When a free-standing 2D crystal of GeSb2Se4 is calculated with HSEsol (remark: doubtful), the ionization energy is 6.0 eV.
When a free-standing 2D crystal of BiS3Sb is calculated with hybrid DFT (HSE06), the ionization energy is 6.4 eV.
When a free-standing 2D crystal of S3SeTi2 is calculated with DFT-PBEsol, the ionization energy is 6.2 eV.
We ran HSE06@PBE on a sheet of Sb2SeTe2 (remark: doubtful) and found that its ionization energy is 5.5 eV.
When a free-standing 2D crystal of S2W (+1.5% uniaxial strain along a shortest lattice vector) is calculated with PBE0@PBE, the ionization energy is 6.3 eV.
We ran DFT-PBEsol on a free-standing 2D crystal of GaSe and found that its ionization energy is 5.9 eV.
When a free-standing 2D crystal of BiBr5ISb (+2.25% biaxial strain in its plane) is calculated with DFT (LDA) (remark: doubtful), the ionization energy is 7.1 eV.
We ran DFT (LDA) on a sheet of ZrS2 (+1.5% uniaxial strain along a shortest lattice vector, other dimensions held) and found that its ionization energy is 6.5 eV.
When a free-standing 2D crystal of AsI3 is calculated with DFT-PBEsol, the ionization energy is 6.1 eV.
We ran SCAN on a free-standing 2D crystal of GeSSe7Sn3 (remark: doubtful) and found that its ionization energy is 6.2 eV.
We ran hybrid DFT (HSE06) on a free-standing 2D crystal of Ge2S5Sc2 and found that its ionization energy is 6.3 eV.
We ran MS2 on a free-standing 2D crystal of MoO6W (+1.6% biaxial strain in its plane) (remark: doubtful) and found that its ionization energy is 8.4 eV.
When a sheet of ZrSn3S8 (-1.2% biaxial strain in its plane) is calculated with hybrid DFT (HSE06), the ionization energy is 7.2 eV.
We ran DFT (r2SCAN) on a free-standing 2D crystal of In6SSe5 and found that its ionization energy is 6.3 eV.
When a sheet of ZnGeBr6 is calculated with DFT (LDA), the ionization energy is 7.0 eV.
We ran HSEsol on a sheet of GeSe and found that its ionization energy is 4.5 eV.
We ran DFT-PBE on a sheet of WMoSe4 and found that its ionization energy is 5.2 eV.
When a free-standing 2D crystal of SeTeW (+2.4% biaxial strain in its plane) is calculated with DFT (r2SCAN) (remark: doubtful), the ionization energy is 5.5 eV.
When a sheet of HfZrSnSe6 is calculated with hybrid DFT (HSE06), the ionization energy is 6.4 eV.
We ran DFT-PBEsol on a sheet of HfSe2 and found that its ionization energy is 5.5 eV.
We ran HSEsol on a free-standing 2D crystal of Mo2S3Se (remark: doubtful) and found that its ionization energy is 6.0 eV.
We ran DFT-PBEsol on a free-standing 2D crystal of HfSSe and found that its ionization energy is 5.7 eV.
When a sheet of InScSTe2 is calculated with hybrid DFT (HSE06) (remark: doubtful), the ionization energy is 5.3 eV.
When a free-standing 2D crystal of BiGe2Sb3Te8 (+0.75% biaxial strain in its plane) is calculated with DFT (r2SCAN) (remark: doubtful), the ionization energy is 4.7 eV.